First-principles data

a (001) superlattice of anatase TiO2 and HfO2, 1 and 1 cation planes in turn, stress-free, space group C2 | HSE06 on r2SCAN+rVV10 geometries (remark: not checked against measurements) | computed band gap: 4.1 eV